intermetallic TiMoMn2 [Fm-3m, No. 225] by PET-OMat-S (machine-learned potential) → ΔE_f -0.23 eV/atom